Computed values

Formula & Space group & System & Functional & Remark & Result \\
\hline
Ti$_{5}$Ru$_{6}$Al & Immm, #71 & - & HISS & doubtful: the average over energy may be far from the value at the Fermi level itself, and can even change the other way & DOS within ~0.4 eV of E$_{F}$ 0.231 states/eV per atom \\
Mg$_{4}$Co & C2/c, #15 & Fe-on-Co substitution (FeCo), substitution level 1/6 & DFT (r2SCAN) & - & DOS within ~0.4 eV of E$_{F}$ 0.405 states/eV per atom; DOS spin polarization near E$_{F}$ -18.00 %; cell spin magnetic moment 8.8 μB; max. atomic spin moment m$_{s}$ 2.668 μB \\